Relaxed structures from a DFT study of these cases:
- Fe on In's site with added H near the interface of amorphous HfO2 on amorphous In2O3
- Fe on In's site near the interface of amorphous HfO2 on amorphous In2O3

They can include metastable forms and reference structures, such as a clean host or a free molecule. Learned potentials proposed many of the starting structures, and made any amorphous part.

A periodic cell (FeHf40In51O158, charge +3, net moment 2 μB), relaxed in r2SCAN:
250
Lattice="11 0 0 0 11 0 0 0 26.2338" pbc="T T T"
O 10.901 9.503 0.038
Hf 5.39 5.481 0.173
O 9.521 7.186 0.294
Hf 7.735 8.208 0.269
O 5.846 9.494 0.268
O 10.96 4.579 0.484
In 9.82 0.23 0.638
O 1.105 0.856 0.561
O 3.796 6.535 0.596
O 7.737 0.887 0.758
In 1.727 5.749 0.771
O 2.734 3.723 1.001
O 2.812 9.722 1.141
In 5.753 0.371 1.419
In 0.793 2.885 1.369
In 4.352 8.354 1.466
O 3.817 1.325 1.627
O 8.682 9.401 1.739
O 9.938 1.973 1.896
O 6.593 7.478 1.901
In 7.971 2.84 2.007
O 5.573 4.68 1.982
In 10.677 8.418 1.968
O 1.444 7.364 2.182
In 2.156 0.196 2.472
O 6.146 2.058 2.681
In 4.257 3.116 2.733
O 8.369 4.751 2.807
O 1.098 4.864 2.949
O 0.212 10.273 3.129
O 1.396 2.014 3.287
In 6.66 5.853 3.32
O 5.638 10.192 3.264
O 4.198 7.582 3.437
In 7.408 9.026 3.378
In 10.17 5.341 3.59
O 9.921 7.47 3.752
In 10.332 1.442 3.916
In 2.365 6.536 3.857
O 8.3 2.014 4.141
O 3.598 4.511 4.267
O 2.681 10.639 4.529
In 6.401 0.925 4.608
O 4.418 1.974 4.709
In 1.661 3.632 4.666
O 7.117 7.405 4.692
O 10.506 3.468 4.811
In 4.211 9.12 4.86
O 7.9 10.331 4.968
In 0.821 9.687 5.092
O 6.519 4.804 5.246
O 2.24 8.129 5.386
In 8.378 3.498 5.644
O 1.417 5.621 5.638
O 10.677 0.525 5.74
O 9.232 5.505 5.663
In 9.071 7.556 5.711
In 4.895 3.643 5.903
In 3.268 0.871 6.19
O 5.114 10.619 6.194
O 6.776 2.251 6.359
O 1.881 2.611 6.5
O 10.407 8.951 6.524
In 6.257 6.473 6.554
O 4.65 7.865 6.618
In 8.946 10.556 6.711
In 10.833 4.969 6.952
In 2.74 6.765 7.054
O 7.566 8.082 7.242
O 4.55 5.226 7.402
In 0.339 1.616 7.524
O 4.242 2.31 7.545
O 9.692 3.199 7.52
O 1.926 10.922 7.638
In 5.64 9.298 7.932
In 6.031 1.331 8.095
O 1.669 5.06 8.171
O 10.139 6.539 8.206
O 7.461 10.748 8.313
O 10.184 0.114 8.385
O 7.471 5.385 8.362
In 0.493 9.338 8.547
In 2.868 3.482 8.553
O 1.798 7.732 8.643
In 8.325 7.281 9.039
O 4.758 10.876 9.029
O 5.768 7.6 9.268
O 1.454 2.13 9.393
O 6.557 2.845 9.427
In 8.622 3.715 9.395
In 5.7 5.081 9.354
In 2.821 0.358 9.666
In 0.685 6.131 9.655
O 9.649 8.887 9.72
In 8.82 10.99 9.982
O 4.12 4.033 10.17
O 10.384 4.546 10.177
O 1.426 10.034 10.423
O 9.384 1.945 10.584
In 0.338 2.886 11.082
O 7.652 7.536 11.102
Fe 5.593 7.732 11.075
In 5.38 2.408 11.201
O 3.564 1.416 11.343
O 7.688 4.241 11.325
O 3.739 7.391 11.253
O 5.685 5.917 11.38
O 0.541 7.176 11.429
O 5.475 9.489 11.361
O 1.709 4.674 11.555
In 2.078 8.608 11.736
In 9.681 8.299 11.774
In 3.667 5.331 11.933
O 6.854 1.155 11.972
O 8.892 10.293 11.981
In 8.353 2.631 12.434
In 7.597 5.9 12.537
O 5.769 8.935 12.698
O 0.828 1.52 12.768
In 0.177 5.517 12.842
O 10.23 3.672 12.919
O 4.56 3.553 12.953
In 2.857 2.253 13.146
O 9.428 6.787 13.229
In 7.171 10.477 13.221
O 0.174 9.02 13.25
In 10.369 10.892 13.436
O 3.078 9.104 13.465
O 9.21 1.511 14.027
O 3.865 6.004 14.046
O 7.1 3.176 14.151
O 1.62 3.8 14.192
O 6.693 5.753 14.373
O 3.64 0.967 14.588
Hf 0.057 2.612 14.619
O 8.817 9.393 14.611
O 0.708 6.329 14.715
Hf 4.246 8.006 14.704
Hf 5.423 4.158 14.784
In 2.192 10.423 14.797
O 6.862 0.309 15.102
Hf 10.42 7.975 15.118
O 0.471 0.525 15.193
O 6.11 8.224 15.152
Hf 2.379 5.389 15.486
Hf 7.932 2.151 15.696
O 9.597 3.577 15.67
O 1.171 8.807 15.707
O 3.585 3.769 15.858
O 9.108 6.456 16.111
O 3.806 9.679 16.091
Hf 4.89 0.605 16.222
Hf 7.074 6.79 16.227
O 5.881 2.547 16.296
O 3.289 7.112 16.273
Hf 8.112 10.012 16.483
O 9.167 0.755 16.621
O 0.875 2.482 16.599
O 5.693 5.301 16.586
O 9.884 8.985 16.919
Hf 9.322 4.752 17.298
Hf 0.109 0.82 17.446
O 1.789 5.017 17.359
O 7.275 8.384 17.445
Hf 2.292 8.523 17.393
O 8.009 3.208 17.532
O 6.293 10.812 17.455
O 3.573 1.095 17.606
Hf 2.566 3.082 17.662
Hf 6.227 4.008 18.005
O 1.342 10.3 17.983
O 0.755 7.41 18.11
O 7.596 5.646 18.186
O 4.398 3.403 18.528
O 10.598 4.467 18.75
O 8.534 10.166 18.792
O 1.476 1.648 18.95
O 10.041 1.551 19.034
Hf 10.164 8.604 18.964
Hf 6.546 9.644 19.074
O 3.183 9.005 19.203
Hf 2.906 0.109 19.43
Hf 1.242 5.788 19.363
O 5.811 7.847 19.496
O 2.122 3.857 19.618
O 3.176 6.235 19.608
O 8.989 7.283 19.806
O 4.96 10.719 19.873
Hf 0.205 2.928 20.137
O 6.114 4.482 20.061
Hf 7.12 6.408 20.237
Hf 8.929 0.533 20.421
O 10.536 9.97 20.37
Hf 4.093 3.637 20.508
O 7.205 1.768 20.571
O 0.437 7.487 20.594
Hf 4.029 7.626 20.598
O 3.646 1.67 20.777
O 7.191 10.206 21.018
O 0.297 4.928 21.153
O 8.448 5.126 21.249
O 1.966 10.692 21.238
O 9.57 2.465 21.328
Hf 5.632 0.743 21.522
O 5.475 6.613 21.617
Hf 7.475 3.458 21.807
Hf 0.867 9.088 21.833
O 3.194 4.688 21.944
Hf 9.871 6.541 21.861
O 1.076 2.456 21.98
O 7.819 7.556 21.991
O 5.379 2.839 22.105
O 2.75 7.981 22.116
O 9.274 0.126 22.381
O 10.004 8.523 22.68
O 4.261 10.895 22.721
Hf 2.489 1.058 22.827
Hf 8.025 9.546 22.893
Hf 1.303 4.438 23.011
O 6.506 4.738 23.21
O 0.546 6.427 23.228
Hf 10.228 1.76 23.281
O 6.767 0.276 23.488
O 8.207 2.71 23.475
Hf 6.609 6.738 23.473
Hf 4.449 4.372 23.557
O 6.176 8.773 23.662
O 0.815 0.541 23.78
O 2.998 2.805 23.804
O 9.073 6.282 23.916
O 1.168 8.982 23.898
O 10.746 3.642 24.013
Hf 2.65 7.278 24.114
O 4.673 6.347 24.179
O 2.53 5.215 24.425
Hf 5.049 10.284 24.538
Hf 10.459 7.864 24.735
O 8.583 9.037 24.828
O 3.153 0.426 24.858
O 9.372 1.094 25.02
O 3.543 8.898 24.961
Hf 7.444 1.756 25.096
O 4.97 3.809 25.449
In 9.41 4.741 25.351
O 5.504 1.1 25.586
O 6.876 6.575 25.59
O 1.252 7.276 25.638
Hf 1.807 10.106 25.592
In 3.546 2.231 25.889
O 7.878 3.537 26.139

A periodic cell (FeHf40In51O158, charge +4, net moment 1 μB), relaxed in r2SCAN:
250
Lattice="11 0 0 0 11 0 0 0 26.2338" pbc="T T T"
O 10.897 9.51 0.036
Hf 5.389 5.474 0.167
O 9.52 7.193 0.303
Hf 7.734 8.212 0.272
O 5.841 9.493 0.277
O 10.948 4.588 0.499
In 9.809 0.231 0.645
O 1.101 0.863 0.563
O 3.794 6.527 0.594
O 7.73 0.898 0.765
In 1.723 5.748 0.77
O 2.731 3.725 1.001
O 2.799 9.73 1.141
In 5.751 0.375 1.421
In 0.788 2.885 1.357
In 4.333 8.357 1.438
O 3.818 1.331 1.628
O 8.684 9.418 1.738
O 9.936 1.978 1.898
O 6.615 7.486 1.919
In 7.971 2.842 2.006
O 5.58 4.684 1.98
In 10.677 8.422 1.958
O 1.442 7.368 2.181
In 2.153 0.205 2.467
O 6.149 2.064 2.692
In 4.261 3.122 2.724
O 8.366 4.734 2.853
O 1.102 4.873 2.955
O 0.204 10.283 3.127
O 1.394 2.023 3.286
In 6.659 5.862 3.321
O 5.642 10.204 3.272
O 4.201 7.586 3.417
In 7.406 9.03 3.371
In 10.175 5.356 3.584
O 9.917 7.482 3.749
In 2.374 6.538 3.846
In 10.345 1.449 3.914
O 8.313 1.996 4.152
O 3.61 4.516 4.262
O 2.672 10.64 4.525
In 6.405 0.926 4.601
O 4.409 1.973 4.703
In 1.674 3.637 4.657
O 7.107 7.417 4.71
O 10.514 3.487 4.832
In 4.207 9.126 4.829
O 7.889 10.306 4.993
In 0.811 9.674 5.074
O 6.52 4.807 5.244
O 2.241 8.134 5.378
In 8.379 3.513 5.619
O 1.445 5.625 5.638
O 10.699 0.532 5.742
O 9.229 5.525 5.677
In 9.05 7.577 5.696
In 4.899 3.637 5.888
In 3.257 0.874 6.176
O 5.114 10.632 6.167
O 6.778 2.263 6.354
O 1.883 2.622 6.504
O 10.394 8.952 6.526
In 6.246 6.459 6.559
O 4.65 7.865 6.602
In 8.973 10.59 6.699
In 10.853 4.96 6.922
In 2.739 6.781 7.048
O 7.522 8.06 7.298
O 4.58 5.2 7.418
In 0.347 1.622 7.529
O 4.245 2.302 7.539
O 9.703 3.204 7.53
O 1.935 10.93 7.65
In 5.672 9.336 7.84
In 6.031 1.329 8.076
O 1.683 5.063 8.168
O 10.2 6.527 8.193
O 7.476 10.759 8.298
O 10.198 0.115 8.392
O 7.469 5.397 8.4
In 2.867 3.474 8.532
In 0.513 9.342 8.548
O 1.822 7.74 8.654
In 8.423 7.245 9.015
O 4.77 10.859 9.011
O 5.541 7.623 9.231
In 5.72 4.917 9.34
O 1.462 2.134 9.403
O 6.564 2.815 9.432
In 8.651 3.708 9.395
In 2.829 0.353 9.662
In 0.724 6.125 9.664
O 9.662 8.883 9.714
In 8.825 0.004 9.974
O 4.104 3.975 10.19
O 10.369 4.585 10.219
O 1.429 10.038 10.441
O 9.399 1.957 10.583
Fe 5.54 7.662 10.915
O 7.595 7.514 11.012
In 0.348 2.906 11.077
In 5.379 2.362 11.226
O 5.663 9.476 11.22
O 7.65 4.228 11.305
O 5.647 5.912 11.341
O 3.744 7.43 11.318
O 3.585 1.343 11.38
O 0.547 7.183 11.429
O 1.698 4.692 11.544
In 9.686 8.3 11.757
In 2.05 8.629 11.791
O 6.894 1.134 11.946
In 3.65 5.321 11.943
O 8.948 10.296 11.966
In 8.36 2.649 12.437
In 7.576 5.901 12.496
O 5.869 9.108 12.494
O 0.842 1.536 12.742
In 0.15 5.522 12.831
O 10.223 3.668 12.927
O 4.552 3.542 12.95
In 2.868 2.226 13.169
O 9.393 6.794 13.179
O 0.186 9.013 13.251
In 7.32 10.578 13.305
In 10.472 10.927 13.357
O 3.134 9.135 13.479
O 9.201 1.465 14.008
O 7.081 3.119 14.145
O 3.818 5.996 14.053
O 1.613 3.776 14.188
O 6.705 5.697 14.336
O 3.666 0.962 14.618
Hf 0.047 2.606 14.632
O 8.799 9.387 14.63
O 0.685 6.325 14.703
Hf 5.418 4.134 14.789
Hf 4.17 7.971 14.774
In 2.226 10.425 14.859
O 6.057 8.152 15.014
Hf 10.424 7.99 15.129
O 6.871 0.312 15.164
O 0.49 0.522 15.17
Hf 2.347 5.359 15.495
Hf 7.937 2.163 15.72
O 9.588 3.581 15.667
O 1.198 8.787 15.709
O 3.575 3.761 15.862
O 9.105 6.47 16.089
Hf 7.067 6.797 16.17
O 3.815 9.659 16.154
Hf 4.902 0.611 16.268
O 5.882 2.558 16.312
O 3.259 7.064 16.335
Hf 8.138 10.033 16.526
O 9.192 0.782 16.627
O 0.871 2.473 16.599
O 5.696 5.311 16.558
O 9.897 8.988 16.926
Hf 9.315 4.772 17.302
O 1.749 4.994 17.362
O 7.202 8.407 17.368
Hf 2.283 8.504 17.442
Hf 0.114 0.822 17.467
O 8.007 3.225 17.54
O 6.315 10.86 17.503
O 3.57 1.1 17.629
Hf 2.559 3.077 17.681
Hf 6.222 4.032 18.003
O 1.34 10.292 17.99
O 0.735 7.396 18.118
O 7.59 5.667 18.167
O 4.39 3.427 18.526
O 10.576 4.466 18.762
O 8.533 10.143 18.788
O 10.038 1.542 19.046
O 1.469 1.647 18.959
Hf 10.165 8.601 18.982
Hf 6.532 9.641 19.087
O 3.17 9.005 19.235
Hf 1.227 5.779 19.377
Hf 2.901 0.107 19.452
O 5.805 7.841 19.49
O 2.115 3.854 19.628
O 3.158 6.246 19.596
O 8.97 7.291 19.796
O 4.955 10.709 19.888
O 6.116 4.486 20.058
Hf 0.193 2.927 20.151
Hf 7.116 6.409 20.242
Hf 8.922 0.53 20.433
O 10.531 9.97 20.381
Hf 4.093 3.636 20.512
O 7.202 1.765 20.579
O 0.423 7.484 20.6
Hf 4.025 7.614 20.609
O 3.644 1.67 20.78
O 7.195 10.202 21.017
O 0.292 4.923 21.162
O 8.448 5.126 21.249
O 9.562 2.462 21.337
O 1.957 10.695 21.251
Hf 5.633 0.744 21.534
O 5.475 6.611 21.622
Hf 7.476 3.458 21.81
Hf 0.864 9.084 21.841
O 3.195 4.694 21.942
Hf 9.865 6.538 21.875
O 1.068 2.453 21.988
O 7.819 7.554 21.995
O 5.378 2.842 22.107
O 2.743 7.974 22.122
O 9.27 0.126 22.389
O 10.001 8.522 22.687
O 4.254 10.894 22.725
Hf 2.483 1.06 22.837
Hf 8.023 9.544 22.9
Hf 1.303 4.436 23.019
O 6.506 4.739 23.213
O 0.536 6.423 23.237
Hf 10.224 1.759 23.292
O 6.76 0.28 23.482
O 8.207 2.716 23.482
Hf 6.612 6.737 23.481
Hf 4.448 4.374 23.556
O 6.175 8.773 23.666
O 0.813 0.542 23.798
O 2.991 2.811 23.803
O 9.064 6.283 23.924
O 1.167 8.981 23.902
O 10.747 3.64 24.024
Hf 2.65 7.279 24.122
O 4.675 6.346 24.186
O 2.53 5.217 24.429
Hf 5.046 10.285 24.538
Hf 10.457 7.866 24.741
O 8.58 9.039 24.832
O 3.153 0.431 24.86
O 9.363 1.096 25.028
O 3.541 8.9 24.973
Hf 7.437 1.763 25.1
O 4.973 3.802 25.446
In 9.407 4.738 25.351
O 5.503 1.096 25.587
O 6.873 6.579 25.6
O 1.248 7.276 25.642
Hf 1.797 10.117 25.588
In 3.544 2.234 25.887
O 7.871 3.545 26.146

A periodic cell (FeHf40In51O158, charge +4, net moment 3 μB), relaxed in r2SCAN:
250
Lattice="11 0 0 0 11 0 0 0 26.2338" pbc="T T T"
O 10.897 9.512 0.048
Hf 5.379 5.489 0.125
O 9.517 7.204 0.306
Hf 7.745 8.234 0.287
O 5.837 9.506 0.291
O 10.967 4.58 0.49
In 9.814 0.242 0.624
O 1.119 0.849 0.56
O 3.795 6.526 0.628
O 7.726 0.917 0.773
In 1.723 5.762 0.777
O 2.752 3.718 0.96
O 2.827 9.725 1.149
In 0.811 2.872 1.341
In 5.759 0.374 1.434
In 4.356 8.348 1.476
O 3.833 1.324 1.62
O 8.698 9.438 1.769
O 9.954 1.975 1.889
O 5.646 4.712 1.934
O 6.619 7.539 1.941
In 7.985 2.855 1.989
In 10.69 8.444 1.986
O 1.456 7.388 2.184
In 2.194 0.184 2.496
In 4.273 3.169 2.591
O 6.141 2.1 2.704
O 8.42 4.743 2.813
O 1.154 4.872 2.933
O 0.253 10.28 3.171
O 1.434 2.01 3.263
In 6.729 5.887 3.291
O 5.668 10.235 3.341
In 7.429 9.048 3.419
O 4.213 7.594 3.457
In 10.226 5.335 3.578
O 9.963 7.458 3.753
In 10.382 1.431 3.897
In 2.371 6.565 3.856
O 8.343 2.004 4.137
O 3.652 4.454 4.148
In 6.45 0.959 4.579
In 1.729 3.604 4.646
O 2.754 10.611 4.56
O 7.167 7.412 4.721
O 10.578 3.46 4.806
O 4.457 1.877 4.852
In 4.252 9.07 4.943
In 0.878 9.704 5.14
O 7.87 10.35 5.052
O 6.59 4.794 5.182
O 2.28 8.119 5.439
In 8.434 3.498 5.612
O 1.499 5.581 5.611
O 10.75 0.563 5.741
In 4.926 3.669 5.734
O 9.283 5.494 5.665
In 9.12 7.549 5.708
In 3.286 0.803 6.278
O 6.742 2.298 6.332
O 2.068 2.619 6.509
O 10.414 8.978 6.523
O 5.089 10.52 6.465
In 6.34 6.329 6.605
O 4.727 7.698 6.647
In 9.012 10.603 6.722
In 10.908 4.934 6.931
In 2.754 6.71 7.078
O 4.448 4.968 7.298
O 7.614 7.987 7.299
In 0.411 1.664 7.523
O 9.709 3.185 7.462
O 1.881 10.88 7.638
In 5.805 9.11 7.941
In 6.101 1.267 8.013
O 10.319 6.562 8.111
O 4.074 1.694 8.185
O 1.704 5.016 8.18
O 7.454 5.38 8.348
O 10.165 0.212 8.376
O 7.428 10.679 8.353
In 3.087 3.552 8.516
In 0.546 9.345 8.569
O 1.838 7.714 8.659
In 8.593 7.214 8.997
In 8.591 3.629 9.313
O 1.462 2.26 9.351
O 6.667 2.692 9.365
O 5.703 7.596 9.451
O 4.698 10.244 9.5
In 2.787 0.501 9.65
In 0.767 6.084 9.698
O 9.714 8.967 9.709
In 5.961 5.407 9.758
In 8.855 10.982 10.006
O 10.281 4.552 10.099
O 4.284 4.268 10.177
O 1.425 10.132 10.405
O 9.339 1.956 10.627
O 5.046 9.802 10.805
In 0.303 2.934 11.041
O 8.066 7.16 10.98
In 5.403 2.599 11.128
Fe 5.192 8.007 11.193
O 3.612 1.545 11.27
O 7.331 4.281 11.311
O 3.396 7.408 11.268
O 0.416 7.167 11.428
O 1.643 4.736 11.469
O 5.588 6.282 11.694
In 9.623 8.293 11.799
In 1.862 8.704 11.805
O 6.736 1.264 11.983
In 3.576 5.397 11.987
O 8.646 10.229 12.001
In 8.279 2.697 12.403
In 7.577 5.965 12.627
O 0.842 1.65 12.729
O 10.127 3.753 12.879
In 0.14 5.556 12.872
O 5.699 8.661 12.941
O 4.51 3.629 12.962
In 6.742 10.483 13.012
In 2.853 2.279 13.095
O 0.154 9.117 13.189
O 9.402 6.835 13.396
O 3.023 9.043 13.511
In 10.073 10.811 13.585
O 9.173 1.592 13.98
O 1.573 3.91 14.149
O 3.863 6.044 14.072
O 7.101 3.309 14.157
O 6.6 5.893 14.446
O 3.595 0.957 14.526
Hf 0.055 2.636 14.542
Hf 4.354 8.059 14.635
O 8.869 9.343 14.649
O 0.717 6.379 14.722
In 2.118 10.428 14.749
Hf 5.363 4.191 14.797
O 6.822 0.291 14.989
O 0.405 0.55 15.135
Hf 10.362 7.924 15.176
Hf 2.369 5.451 15.488
O 6.254 8.377 15.47
Hf 7.891 2.138 15.642
O 9.586 3.537 15.671
O 1.084 8.863 15.727
O 3.546 3.784 15.837
O 3.811 9.698 16.018
Hf 4.842 0.608 16.174
O 5.844 2.536 16.242
O 9.106 6.376 16.169
O 3.3 7.175 16.234
Hf 7.095 6.679 16.303
Hf 8.03 9.983 16.427
O 0.878 2.488 16.544
O 9.114 0.701 16.559
O 5.66 5.258 16.634
O 9.762 8.892 16.966
Hf 9.32 4.664 17.312
Hf 0.075 0.846 17.401
O 1.785 5.044 17.363
Hf 2.278 8.553 17.351
O 6.25 10.797 17.402
O 7.976 3.146 17.518
O 7.184 8.357 17.473
O 3.53 1.09 17.563
Hf 2.54 3.097 17.637
Hf 6.211 3.954 18.032
O 1.29 10.326 17.972
O 0.763 7.434 18.114
O 7.584 5.603 18.197
O 4.378 3.359 18.525
O 10.605 4.453 18.756
O 8.465 10.159 18.786
O 1.447 1.672 18.92
O 10.011 1.557 19
Hf 10.152 8.604 18.979
Hf 6.478 9.705 19.096
O 3.178 9.033 19.169
Hf 2.867 0.133 19.409
Hf 1.237 5.803 19.36
O 5.802 7.891 19.526
O 2.109 3.869 19.611
O 3.168 6.243 19.619
O 8.954 7.291 19.792
O 4.925 10.79 19.86
Hf 0.192 2.93 20.131
O 6.077 4.492 20.065
Hf 7.09 6.422 20.256
Hf 8.902 0.54 20.402
O 10.494 9.991 20.376
Hf 4.055 3.647 20.5
O 7.176 1.787 20.551
O 0.408 7.506 20.598
Hf 4.004 7.651 20.597
O 3.598 1.688 20.797
O 7.145 10.232 21.029
O 0.283 4.941 21.152
O 8.431 5.137 21.243
O 1.94 10.698 21.218
O 9.549 2.468 21.309
Hf 5.606 0.773 21.536
O 5.446 6.636 21.629
Hf 7.458 3.468 21.798
Hf 0.838 9.109 21.84
O 3.172 4.701 21.943
Hf 9.854 6.549 21.865
O 1.052 2.468 21.977
O 7.803 7.564 21.993
O 5.359 2.851 22.108
O 2.723 7.997 22.113
O 9.238 0.142 22.37
O 9.982 8.535 22.688
O 4.243 10.887 22.714
Hf 2.467 1.06 22.809
Hf 8.006 9.563 22.896
Hf 1.285 4.446 23.006
O 6.494 4.755 23.2
O 0.522 6.433 23.236
Hf 10.208 1.766 23.266
O 6.745 0.292 23.494
O 8.185 2.716 23.464
Hf 4.435 4.376 23.542
Hf 6.603 6.75 23.484
O 0.787 0.538 23.75
O 6.166 8.782 23.67
O 2.984 2.805 23.791
O 9.052 6.294 23.924
O 1.155 8.986 23.903
O 10.729 3.644 24.011
Hf 2.633 7.284 24.107
O 4.67 6.343 24.206
O 2.518 5.222 24.419
Hf 5.035 10.286 24.536
Hf 10.446 7.876 24.739
O 3.134 0.416 24.841
O 8.573 9.061 24.837
O 9.351 1.101 25.014
O 3.538 8.891 24.968
Hf 7.426 1.77 25.089
In 9.416 4.748 25.35
O 4.977 3.795 25.425
O 5.493 1.095 25.593
O 6.869 6.611 25.607
O 1.247 7.288 25.642
Hf 1.806 10.096 25.606
In 3.544 2.214 25.851
O 7.882 3.549 26.13

A periodic cell (FeHf40In51O158, charge +4, net moment 3 μB), relaxed in r2SCAN:
250
Lattice="11 0 0 0 11 0 0 0 26.2338" pbc="T T T"
O 10.904 9.518 0.033
Hf 5.368 5.484 0.16
O 9.525 7.211 0.312
Hf 7.741 8.221 0.281
O 5.841 9.503 0.27
O 10.953 4.594 0.489
In 9.812 0.24 0.642
O 1.11 0.877 0.55
O 3.784 6.55 0.601
O 7.731 0.905 0.758
In 1.716 5.766 0.803
O 2.736 3.741 1
O 2.808 9.75 1.135
In 5.752 0.392 1.417
In 0.792 2.895 1.351
In 4.339 8.375 1.452
O 3.82 1.349 1.624
O 8.696 9.444 1.734
O 9.938 1.989 1.89
O 6.621 7.526 1.933
In 7.975 2.863 2.003
O 5.578 4.714 1.979
In 10.687 8.452 1.969
O 1.456 7.407 2.193
In 2.157 0.225 2.466
O 6.149 2.088 2.679
In 4.26 3.148 2.721
O 8.367 4.764 2.841
O 1.103 4.908 2.948
O 0.216 10.308 3.139
O 1.395 2.049 3.282
In 6.665 5.893 3.317
O 5.651 10.235 3.271
O 4.211 7.62 3.436
In 7.42 9.07 3.375
In 10.174 5.383 3.585
O 9.915 7.507 3.745
In 10.343 1.475 3.912
In 2.38 6.575 3.863
O 8.312 2.035 4.143
O 3.603 4.557 4.257
O 2.688 10.68 4.525
In 6.408 0.965 4.601
O 4.414 2.026 4.699
In 1.669 3.671 4.656
O 7.124 7.455 4.71
O 10.511 3.517 4.817
In 4.223 9.169 4.844
O 7.909 10.35 4.988
In 0.835 9.726 5.099
O 6.525 4.858 5.245
O 2.259 8.172 5.397
In 8.387 3.548 5.621
O 1.437 5.662 5.639
O 10.692 0.568 5.746
O 9.237 5.562 5.681
In 9.07 7.615 5.697
In 4.897 3.698 5.883
In 3.274 0.923 6.179
O 5.133 10.687 6.157
O 6.781 2.312 6.342
O 1.88 2.656 6.502
In 6.264 6.531 6.542
O 10.412 8.986 6.535
O 4.673 7.941 6.637
In 8.972 10.616 6.713
In 10.851 5.006 6.939
In 2.75 6.818 7.061
O 7.551 8.133 7.3
O 4.572 5.293 7.395
In 0.341 1.656 7.53
O 4.254 2.378 7.533
O 9.695 3.248 7.532
O 1.942 10.964 7.631
In 5.693 9.41 7.869
In 6.052 1.413 8.082
O 1.68 5.099 8.166
O 10.198 6.569 8.223
O 7.482 10.825 8.308
O 10.205 0.141 8.403
O 7.475 5.485 8.399
In 2.854 3.508 8.538
In 0.52 9.369 8.554
O 1.828 7.762 8.674
In 8.422 7.316 9.036
O 4.78 10.95 8.983
In 5.698 5.085 9.323
O 5.608 7.689 9.276
O 1.453 2.165 9.398
O 6.554 2.953 9.39
In 8.629 3.77 9.406
In 2.846 0.394 9.648
In 0.725 6.137 9.685
O 9.665 8.933 9.758
In 8.835 0.017 10.001
O 4.098 4.103 10.167
O 10.375 4.579 10.22
O 1.449 10.083 10.408
O 9.359 1.984 10.591
Fe 5.546 7.833 10.982
In 0.331 2.888 11.093
O 7.606 7.559 11.07
In 5.353 2.531 11.17
O 3.589 1.453 11.323
O 5.637 6.021 11.344
O 3.768 7.553 11.313
O 7.625 4.299 11.351
O 0.499 7.22 11.431
O 5.674 9.454 11.402
O 1.705 4.771 11.514
In 9.632 8.341 11.813
In 1.987 8.682 11.785
O 6.799 1.285 11.93
In 3.648 5.399 11.939
O 8.745 10.299 12.014
In 8.343 2.69 12.438
In 7.524 5.963 12.565
O 0.848 1.556 12.765
In 0.143 5.543 12.814
O 10.229 3.695 12.92
O 4.548 3.612 12.958
In 6.812 10.496 12.974
In 2.865 2.256 13.134
O 9.383 6.798 13.228
O 0.211 9.081 13.214
O 3.095 9.048 13.502
In 10.174 10.82 13.568
O 6.086 8.565 13.757
O 9.206 1.563 14.008
O 3.789 6.061 14.024
O 7.133 3.284 14.185
O 1.634 3.814 14.174
O 6.561 5.898 14.407
O 3.637 0.919 14.541
Hf 0.082 2.597 14.585
O 8.932 9.319 14.636
O 0.696 6.314 14.695
Hf 4.249 7.999 14.717
Hf 5.406 4.158 14.81
In 2.16 10.41 14.786
O 6.866 0.279 14.978
O 0.444 0.506 15.18
Hf 10.427 7.931 15.171
O 6.309 8.447 15.237
Hf 2.354 5.382 15.483
Hf 7.923 2.1 15.663
O 9.615 3.512 15.684
O 1.167 8.795 15.72
O 3.589 3.773 15.848
O 9.132 6.352 16.121
O 3.822 9.641 16.066
Hf 4.885 0.592 16.193
O 5.87 2.506 16.259
Hf 7.151 6.677 16.304
O 3.309 7.085 16.3
Hf 8.08 9.95 16.422
O 9.152 0.679 16.577
O 0.9 2.452 16.575
O 5.714 5.242 16.62
O 9.825 8.875 16.952
Hf 9.349 4.645 17.315
Hf 0.104 0.806 17.43
O 1.766 4.992 17.352
O 7.164 8.329 17.396
Hf 2.297 8.5 17.413
O 6.298 10.787 17.393
O 8.007 3.125 17.53
O 3.557 1.065 17.566
Hf 2.566 3.064 17.66
Hf 6.243 3.939 18.033
O 1.323 10.279 17.977
O 0.764 7.389 18.116
O 7.626 5.589 18.173
O 4.408 3.344 18.527
O 10.614 4.42 18.771
O 8.505 10.118 18.772
O 1.477 1.633 18.938
O 10.036 1.527 19.013
Hf 10.162 8.576 18.984
Hf 6.52 9.646 19.061
O 3.198 9.004 19.201
Hf 2.902 0.102 19.429
Hf 1.245 5.767 19.374
O 5.818 7.847 19.518
O 2.135 3.84 19.612
O 3.173 6.235 19.598
O 8.968 7.267 19.8
O 4.966 10.749 19.839
Hf 0.212 2.897 20.145
O 6.11 4.473 20.058
Hf 7.111 6.4 20.269
Hf 8.921 0.509 20.408
O 10.519 9.963 20.373
Hf 4.093 3.616 20.509
O 7.202 1.762 20.556
O 0.425 7.475 20.598
Hf 4.027 7.611 20.612
O 3.632 1.656 20.788
O 7.178 10.195 21.007
O 0.307 4.909 21.156
O 8.454 5.107 21.247
O 1.96 10.676 21.228
O 9.572 2.437 21.318
Hf 5.636 0.734 21.524
O 5.467 6.601 21.631
Hf 7.479 3.442 21.808
Hf 0.859 9.079 21.84
O 3.198 4.678 21.933
Hf 9.87 6.523 21.875
O 1.077 2.438 21.981
O 7.816 7.533 21.998
O 5.382 2.825 22.103
O 2.739 7.965 22.12
O 9.261 0.114 22.372
O 9.997 8.51 22.682
O 4.259 10.871 22.706
Hf 2.495 1.047 22.822
Hf 8.017 9.537 22.892
Hf 1.308 4.423 23.013
O 6.509 4.733 23.204
O 0.529 6.406 23.238
Hf 10.228 1.738 23.277
O 6.761 0.272 23.475
O 8.216 2.705 23.473
Hf 6.62 6.729 23.502
Hf 4.45 4.369 23.551
O 6.173 8.764 23.659
O 0.818 0.518 23.773
O 2.992 2.803 23.795
O 9.056 6.274 23.928
O 1.164 8.966 23.901
O 10.753 3.619 24.014
Hf 2.645 7.274 24.127
O 4.684 6.337 24.201
O 2.539 5.212 24.411
Hf 5.049 10.28 24.535
Hf 10.454 7.862 24.745
O 3.159 0.429 24.844
O 8.576 9.033 24.824
O 9.366 1.081 25.014
O 3.538 8.899 24.966
Hf 7.44 1.757 25.096
In 9.417 4.719 25.337
O 4.971 3.801 25.442
O 5.503 1.098 25.577
O 6.871 6.582 25.617
O 1.245 7.265 25.643
Hf 1.802 10.12 25.581
In 3.54 2.235 25.883
O 7.88 3.537 26.135
